DFT results

| Compound | Symmetry | Functional | Colour CIELAB (L*) | Colour CIELAB (a*) | Colour CIELAB (b*) | Colour CIELAB (C*) |
|---|---|---|---|---|---|---|
| W2As3 | C2/m | r2SCAN | 72 | 0.00 | 0.00 | 0.00 |